DFT results

zircon-type lutetium orthovanadate; r2SCAN with independent particles and HSE06's gap, at 589 nm; real refractive index (589 nm) 2.13
Li2Sr2As2Te in #166, gap: HSE06, wavelength: 589, thickness: 500; PBE with independent particles and HSE06's gap, at 589 nm (remark: on HSE06's gap); real refractive index (589 nm) 3.10; Δn(589 nm) 0.696
KZnSiP2 in C2/m, gap: own, wavelength: 589, thickness: 500; r2SCAN with independent particles and r2SCAN's gap, at 589 nm; real refractive index (589 nm) 3.38; Δn(589 nm) 0.699
RbNaTiO3 in C2/c, gap: G0W0, wavelength: 589, thickness: 500; an independent-particle absorption spectrum (r2SCAN+rVV10, shifted to G0W0's gap); real refractive index (589 nm) 1.78; Δn(589 nm) 0.088
ThO2 in Fm-3m; r2SCAN with independent particles and HSE06's gap, at 589 nm; real refractive index (589 nm) 2.07; vs experimental value: refractive index = 2.2 (thorianite, fluorite type, at 589 nm, natural mineral, index varies)
ThHfO4 in #15; r2SCAN with independent particles and HSE06's gap, at 589 nm; real refractive index (589 nm) 2.05